At the LAK on r²SCAN geometries level, a Ga atom (bonded to 4 O at 1.80 to 1.90 Å) in amorphous gallium zinc oxide with an atomic Ga:Zn ratio of 2:1 (sample 7, generated by quenching, no defect introduced) (remark: such values missed their lab check; a learned potential made the glass) shows a ⁷¹Ga quadrupolar coupling constant C_Q of -13.1 MHz.